DFT results

trigonal HfZr2S2Se4 in #156, +1.5% biaxial strain parallel to (0001), zero out-of-plane strain by rev-vdW-DF2 -> computed smallest direct gap 0.903 eV
monoclinic CaMg3H4P4 in #3 by DFT (PBEsol) -> hole mass (harmonic mean over directions) 0.430 m_e, shear modulus (Hill average) 13.88 GPa, Young's modulus (Hill average) 35.08 GPa, Poisson's ratio (Hill average) 0.263, longitudinal speed of sound in a polycrystal 4.712 km/s
Mg2RhAl3 in R-3m by BEEF-vdW -> energy of formation -0.42 eV/atom
LiNbS3 in R3c by DFT (PBEsol) -> lowest optical phonon at the zone centre (negative if imaginary) 36.18 cm⁻¹
Sc2RuNi in P4/mmm by hybrid DFT (HSE06) -> density of states within about 0.2 eV of the Fermi level 0.264 states/eV per atom, shear modulus (Hill average) 67.38 GPa, Young's modulus (Hill average) 172.4 GPa, elastic constant C11 257.1 GPa, elastic constant C12 78.45 GPa, elastic constant C13 65.60 GPa
orthorhombic ordered Hf0.5Zr0.5O2 in #65 by DFT (r2SCAN) (remark: without LO-TO splitting) -> top optical phonon 796 cm-1
monoclinic MgZrSiO5 in #9 by DFT (PBEsol) -> shear modulus (Hill average) 59.03 GPa, Young's modulus (Hill average) 150.4 GPa, Poisson's ratio (Hill average) 0.274, longitudinal speed of sound in a polycrystal 7.082 km/s, transverse speed of sound in a polycrystal 3.950 km/s
rhombohedral Al5N2As2Sb in #160 by PET-OMAD-S (machine-learned potential) -> shear modulus (Hill average) 27.12 GPa, Young's modulus (Hill average) 72.95 GPa, elastic constant C11 100.0 GPa, elastic constant C12 55.25 GPa, elastic constant C13 60.83 GPa, elastic constant C33 178.7 GPa